Formula, System, Functional, Remark, Result
baddeleyite-type hafnium(IV) oxide, "defect pair of a H interstitial defect and an Y atom occupying a Hf lattice site, total magnetization (μB): 0 for q = 0, 1 for q = -1", HISS, one charge is never the lowest (negative U); such values missed their lab check, "ΔE_rel at q = 0, initial geometry q = -1 1.14 eV; HR factor, q = 0, starting at the q = -1 geometry 29; effective harmonic phonon energy of the q = 0 potential energy curve in the 0/-1 configuration coordinate diagram 34 meV; effective harmonic phonon energy of the q = -1 potential energy curve in the 0/-1 configuration coordinate diagram 31 meV"
Rh(CH2CHCH2)3 adsorbed on Rh(211) with an H precoverage of 11.2 nm⁻², slab area 1.78 × 10⁻¹⁴ cm² per cell, rev-vdW-DF2, -, net atoms-in-molecules (AIM) charge of the adsorbate -0.08 e; adsorption-induced work function change -1.08 eV; harmonic ν_max of the adsorbate 3105 cm⁻¹
hydrogen interstitial (H_i) in the vicinity of the bixbyite In2O3(001)–amorphous Al2O3 interface, "1.2 Å from interface 1 in a-Al2O3, bonded to 1 O for q = +1 and to 2 In for q = -1", TASK, one site in one model; shallow levels aren't counted, energetically favored defect charge across the full bandgap of bixbyite In2O3 1 e
H interstitial near the Si(001) interface with Al2O3, "0.5 Å into the amorphous Al2O3 from interface 1, the upper (001) face of Si against Al2O3, bonded to 1 O at charge +1, bonded to 1 Al at charge -1", r²SCAN, one site in one model; its depth differs with its charge; the same calculation in HSE06 missed its lab check, "E(+1/-1) − E_V, with E_V of Si 0.67 eV"